* S_Mo defect at a depth of 4.6 Å in Mo/Si-terminated tetragonal MoSi₂(110), sulfur relaxes away from the ideal site: BEEF-vdW on rescaled rev-vdW-DF2 geometries (remark: the same calculation in rev-vdW-DF2 missed its lab check on pure metals) S-for-Mo substitutional energy with μ(S) = E(H₂S, gas) − E(H₂, gas) and μ(Mo) = E(solid Mo) per atom 5.12 eV